Simulation summary

At the HSE06 level, MgSnFeF6 (space group C2) (remark: doubtful: the k-points may have missed a band edge, or a crossing of bands) shows a calculated VBM–CBM gap of 3.79 eV.